initially bare β-Si3N4(10-10), after adsorbing 2.3 HBr per nm², 1.32 nm² cell / RPBE//r2SCAN+rVV10 (remark: a rebuilt layer, which a real surface needn't reach) / change in the vacuum level from the unmodified surface, with potentials aligned deep in the slab -0.41 eV
monoclinic ZrO2 (P21/c), Ag on Zr's site, charge +2, spin 1/2, about C1 symmetry, nucleus: Zr with 7 O at 2.03 to 2.28 Å, 2.17 Å from the atom with the most spin / r2SCAN on HSE06 geometries (remark: a lower, rearranged state exists) / quadrupole interaction constant eQV_zz/h for zirconium-91 -22.2 MHz / Voronoi spin population of the atom -0.013 electrons
five-coordinate site of α-AlF3(01-12), ligand transfer F* + SiCl4 → Cl* + SiFCl3, which hands Cl to a top Al atom (originally bonded to 5 F), 1.92 nm² supercell / HSE06-D3(BJ)//r2SCAN+rVV10 (remark: not checked against measurements) / energy of the most stable bound state found, relative to the separated reactants -1.26 eV
baddeleyite-type HfO2, H-O pair (H_i–O_i), total magnetic moment 1 μB for q = +2 and 0 μB for q = +1, metastable configuration at q = +1 / r²SCAN (remark: the pair isn't bound at some charges; one vibration describes it poorly; one charge is only metastable; from an extrapolated curve; such barriers missed their lab check, and real ones can be far lower) / Marcus-theory energy barrier to electron capture, initial charge +2 1.82 eV
rhombohedral AlLaO3, substitutional Pd on the Al site (PdAl) / r2SCAN with HSE06 band edges / no-phonon line energy for hole trapping by the defect in charge state 0 2.86 eV / Franck-Condon shift d_FC for capture of a hole by a center of charge 0 1.16 eV / ⟨ħω⟩ (h⁺ capture, initial q = 0) 69 meV / HR factor S, lower limit (h⁺ capture, charge state 0) 17.0 / ΔE_b (classical, nonradiative hole capture, q = 0) 0.61 eV / 300 K emission peak width (FWHM) for capture of a VBM hole by the 0 charge state 0.71 eV
[Co(C2H8N2)(H2O)4]³⁺(aq) ⇌ [Co(C2H8N2)(OH)(H2O)3]²⁺(aq) + H⁺(aq), ligand, in any protonation state: ethylenediamine / PBE0-D3(BJ)/SMD//B3LYP-D4 with no outer waters and a literature proton hydration energy (remark: the same calculation in ωB97M-V/SMD missed its lab check; the method's mean absolute error on like measurements is 4.1 log units) / pK_a at 25 °C -1.4
La_Hf in the TiN(001)/m-HfO2(010)/TiN(001) stack with 7.5 excess O per nm², interface #1, 5.7 Å from the electrode's outermost atomic layer, in the monoclinic phase of HfO2, CN = 7 (O), 9.4×10¹³/cm² / LAK (remark: one site in one model) / defect charge state with E_F aligned to the electrode Fermi level -1 e / defect-induced gain in Bader electrons of the electrode -0.33 / Q_Bader(La) 2.15 e
rearranged form of amorphous Al2O3 with OH, then modified (OH replaced by F: 5.4 per nm²), recoil ejection of AlF from the surface, kick along the outward normal to the group AlF as a whole with ligands that it shared with its neighbours, which has 3 Al-O and 1 F-Al bonds to the surface and whose Al lies 2.24 Å below the highest atom, 1.11 nm² cell at 0 K / HSE06 on r2SCAN geometries (remark: not checked against measurements; a learned potential made the glass) / E_removal (neutral AlF to infinite separation, unrelaxed) 11.25 eV
clean Ag(111), ordered monolayer of the phosphonic acid C11H26NO3P (R-PO(OH)2 → RPO3H* + ½ H2, R = 11-aminoundecyl), 4.63 molecules/nm², 1 per cell / rev-vdW-DF2 (remark: this kind of calculation missed its lab check; such changes were mostly too negative) / work function change upon coating -1.64 eV
reaction Al(EtCp)(CH3)2* → Al(EtCp)(CH3)* + CH3* on Al/Ni-terminated NiAl(110) / harmonic transition-state theory on rev-vdW-DF2 (remark: this method missed its lab check on barriers; an adsorbate's ring lies on the surface, and has nearly left its metal) / base-10 logarithm of the forward reaction rate constant in s⁻¹ at 200 °C 10.9 / base-10 logarithm of the forward reaction rate constant in s⁻¹ at 300 °C 11.3 / base-10 logarithm of the forward reaction rate constant in s⁻¹ at 400 °C 11.6
(101) facet of anatase TiO2, fluorinated with 10.3 F per nm², reaction TiH* + 3 F* → Ti vacancy + TiHF3(g) at a top Ti atom (originally bonded to 4 O and 2 F), 1.16 nm² supercell / HSE06-D3(BJ)//r2SCAN+rVV10 (remark: not checked against measurements; a state may be metastable) / etch product desorption energy 3.83 eV
amorphous phase of In-Ga-Zn-O with 1:3:6 cation stoichiometry, O atom (bonded to 2 In, 1 Ga and 1 Zn; 2.99 Å from the defect) at an O vacancy (charge 0; the missing O was bonded to 3 In and 1 Zn; nearest metals In at 2.0 Å, Zn at 2.4 Å, In at 2.5 Å, In at 2.5 Å and In at 3.0 Å) / r²SCAN (remark: such values missed their lab check; a learned potential made the glass; it may ionize in a larger cell) / C_Q(¹⁷O) 1.89 MHz / asymmetry parameter η of the electric field gradient tensor 0.23
amorphous SiO2 surface carrying 4.1 × 10¹⁴ OH/cm², band of the antisymmetric C-H stretch of CH3 bonded to N (the 2nd highest in wavenumber of 3 such; 2 modes per cell) at the reacting site before the step O-H* + (O)2Hf(NEtMe)2* → (O)3Hf(NEtMe)* + HNEtMe (earlier: Hf(NEtMe)4 binds at O-H and loses NEtMe as HNEtMe, then the grafted group loses NEtMe as HNEtMe to another O-H), 1.5 nm² surface cell / rev-vdW-DF2 (remark: such values missed their lab check in r2SCAN+rVV10; one small patch, and a learned potential made the glass) / intensity-weighted harmonic frequency ΣI_iω_i/ΣI_i 2964 cm^-1
clean W(110), reaction Cu(acac)2 → Cu(acac)* + acac* (dissociative adsorption), 1.13 nm² supercell / r2SCAN+rVV10 (remark: not checked against measurements) / adsorption energy of the reactant before it reacts (negative values mean binding) -6.17 eV / best-site reaction energy, separated reactants to product (best of the sites found) -5.70 eV
bare Al(111), surface Al atom (bonded to 9 Al, and to C of the adsorbate; 0.3 Å above the adsorbate-free surface's top heavy atom) beside intact adsorbed hexafluorobutadiene, coverage 0.91 per nm² / r2SCAN on r2SCAN+rVV10 geometries (remark: at best metastable, as a reacted form is lower) / Bader atomic charge q(Al) in the electronic ground state 0.75 e / Bader charge on core-ionised Al, counting the hole's positive charge -0.60 e
Si dangling bond (backed by two C and one N) with B substituted for the Si, near the interface of nitrided SiO2 on 4H-SiC(11-20), distance 0.7 Å from interface 1 into 4H-SiC / HSE (remark: one site in one model; not checked against measurements) / passivation reaction energy (negative if exothermic) exchanging atoms with α-rhombohedral B and Si (Fermi level at mid-gap of 4H-SiC) -0.44 eV